HSE06 hybrid DFT run on zircon-type hafnium silicate, Si_Hf-Ti_Hf, in its lowest form at each charge (remark: the supercell may bias an open shell's anisotropy; it may have changed its form; not checked against measurements) finished: thermodynamic transition level ε(0/-1) relative to the valence band maximum at a hydrostatic volumetric strain of -1.5% = 3.751 eV, (0/-1) charge transition level above the VBM at -2% biaxial strain in the (001) plane = 3.914 eV